At the HSE06 level, MnS₅F [#5] shows a magnetization M of 0.53 μB per atom.